Calculated properties

Hg₂Ti₃B₄ in P3̄m1, face: (0 0 1)
functional: r²SCAN+rVV10
⟨γ⟩_Wulff: 1.91 J m⁻²
area fraction of the dominant facet family in the Wulff shape: 41 %
equilibrium morphology flatness: 1.87
elongation of the crystal's equilibrium form: 1
equilibrium morphology sphericity: 0.87
formation energy of a 5 nm nanoparticle: -0.579 eV/atom

Ir₄YNa₂Si₄ in I4/mmm
functional: r2SCAN meta-GGA
⟨γ⟩_Wulff: 0.63 J m⁻²
area fraction of the dominant facet family in the Wulff shape: 69 %
equilibrium morphology flatness: 4.64
elongation of the crystal's equilibrium form: 1
equilibrium morphology sphericity: 0.64
formation energy of a 5 nm nanoparticle: -0.666 eV/atom